Calculated properties

We ran rev-vdW-DF2 on solid Al2(C7H8NO)2(Me)4 (C7H8NO has SMILES CC([O-])c1ccccn1) (hypothetical molecular crystal isostructural with its gallium counterpart, space group P2/c, 2 formula units per primitive cell) and found that its average Al–N bond length is 2.146 Å, its average Al–O bond length is 1.920 Å, its average Al–C bond length is 2.004 Å, its shortest intermolecular H···H distance is 2.15 Å, its shortest intermolecular C···C distance is 3.33 Å and its intermolecular d_min(C···H) is 2.83 Å.